Calculated properties

Compound; Symmetry; System; Method; Remark; Result
Y2Ge5; Pmmn, No. 59; (112)-oriented surface; PET-MAD, on structures that it relaxed and DFT didn't; on (112), O next to Y, H to Ge and Y; "energy barrier for H2O(ads) dissociation from a machine learning force field (MLFF), with structures optimised by the same model 0.45 eV; H2O dissociation TS energy from a machine-learning potential on structures it optimized -0.62 eV"
Li2RhBi; F-43m; (110) surface; PET-MAD, on structures that it relaxed and DFT didn't; on (110), O next to Li, H to Rh; "energy barrier for H2O(ads) dissociation from a machine learning force field (MLFF), with structures optimised by the same model 0.03 eV; H2O dissociation TS energy from a machine-learning potential on structures it optimized -1.01 eV; MLIP energy of adjacent coadsorbed H2O fragments (MLIP-relaxed structures) -1.56 eV"
Mg3V2O8; Cmce; (110) surface; PET-MAD, on structures that it relaxed and DFT didn't; on (110), O next to Mg, H to Mg and O; "energy barrier for H2O(ads) dissociation from a machine learning force field (MLFF), with structures optimised by the same model 0.43 eV; H2O dissociation TS energy from a machine-learning potential on structures it optimized -0.90 eV"
Mn2GeO6; Cmmm, No. 65; (100)-oriented surface; PET-MAD, on structures that it relaxed and DFT didn't; on (100), nearest to Mn and O; "energy barrier for H2O(ads) dissociation from a machine learning force field (MLFF), with structures optimised by the same model 0.50 eV; H2O dissociation TS energy from a machine-learning potential on structures it optimized -0.80 eV; MLIP energy of adjacent coadsorbed H2O fragments (MLIP-relaxed structures) -1.04 eV"
LiCo6Ge6; P6/mmm; (10-11) surface; PET-MAD, on structures that it relaxed and DFT didn't; on (10−11), O next to Co and Li, H to Co; "energy barrier for H2O(ads) dissociation from a machine learning force field (MLFF), with structures optimised by the same model 0.69 eV; H2O dissociation TS energy from a machine-learning potential on structures it optimized -0.08 eV; MLIP energy of adjacent coadsorbed H2O fragments (MLIP-relaxed structures) -1.13 eV"